When zirconium titanium germanide (ZrTi2Ge) (#63) is calculated with r2SCAN, the electric field gradient (EFG) Vzz at zirconium nuclei is -4.82 ×10²¹ V/m², the (Vxx − Vyy)/Vzz at the Zr site is 0.05, the Zr quadrupolar coupling constant CQ (absolute value) is 20.5 MHz, the highest pure quadrupole resonance frequency of zirconium is 6.15 MHz, the electric field gradient (EFG) Vzz at germanium nuclei is -1.33 ×10²¹ V/m² and the (Vxx − Vyy)/Vzz at the Ge site is 0.32.